Compound; Symmetry; Functional; Average volume per atom [A^3/atom]
Cd₂Zn₄S₂TeSe₃; C2, No. 5; PBEsol; 24.0